Within DFT-PBE, ScGa$_2$AlO$_6$ (space group R3) (ordered R3 structure with 50% unlike-atom pairs) is found to have a relative energy taking the R3 atomic ordering with 46% unlike-species pairs as zero of -0.293 meV per atom.